Calculated properties

crystal, system, method, remark, result
gas-phase dissociation Rh(MeCp)(C2H4)2⁺ → Rh(C2H4)2 + MeCp⁺, -, ωB97M-V//ωB97X-D3(BJ), not checked against measurements; a ground state's spin is unsure, energy of dissociation at 0 K 4.66 eV
gas-phase abstraction Ni(tmeda)Cl2 + CH3 → Ni(CH3N(CH2)CH2CH2N(CH3)CH3)Cl2 + CH4, tmeda: tetramethylethylenediamine, transition-state theory with Eckart tunneling on PW6B95-D3(BJ)//ωB97X-D3(BJ), not checked against measurements; spin-contaminated, "log10 k at 100 °C (high-pressure limit, k in cm³ molecule⁻¹ s⁻¹) -26.8; log10 k at 200 °C (high-pressure limit, k in cm³ molecule⁻¹ s⁻¹) -24.3; log10 k at 300 °C (high-pressure limit, k in cm³ molecule⁻¹ s⁻¹) -22.6; log10 k at 400 °C (high-pressure limit, k in cm³ molecule⁻¹ s⁻¹) -21.3"